First-principles data

With PBEsol+DMFT, we obtain for NiCo3AgNb (R3m) a largest long-lived d-shell local moment in the paramagnetic state of 0.443 μB, a maximum instantaneous local moment of a d shell of 1.760 μB and a quasiparticle mass enhancement of 1.704.